formula  system  theory  remark  total electron ionization (EI) cross-section maximum [Å²]  electron kinetic energy at the ionisation cross-section peak (E_peak) [eV]
gaseous GeH3(iBu)  name: isobutylgermane  binary-encounter-Bethe (BEB) theory on Hartree-Fock orbitals with an ωB97M-V threshold  not checked against measurements  15.1  70
gaseous TiH2  name: titanium dihydride  binary-encounter-Bethe (BEB) theory on Hartree-Fock orbitals with an ωB97M-V threshold  not checked against measurements; Hartree-Fock's electronic state may differ from DFT's  5.47  59
gaseous TiCl3(NH3)  name: amminetrichlorotitanium  binary-encounter-Bethe (BEB) theory on Hartree-Fock orbitals with an ωB97M-V threshold  not checked against measurements; its ionization threshold is unsure; Hartree-Fock's electronic state may differ from DFT's  15.4  72
gaseous LaBr2(NH2)  name: amidodibromolanthanum  binary-encounter-Bethe (BEB) theory on Hartree-Fock orbitals with an ωB97M-V threshold  not checked against measurements; Hartree-Fock's electronic state may differ from DFT's  15.9  64